First-principles data

Formula; Symmetry; Theory; Energy width ΔE of the hyperbolic window [eV]; Average interband dielectric loss factor ε″ over the 800–2500 nm band
intermetallic Ba2Ir2In3; C2/m, monoclinic; DFT (r2SCAN); 0.00; 34
Sr2Ca2In2N; I41/amd; DFT (r2SCAN); 0.18; 11
La5Ag3; P63/mcm; DFT (r2SCAN); 0.00; 49
Sc2IrZn16; R3m; DFT (r2SCAN); 0.00; 56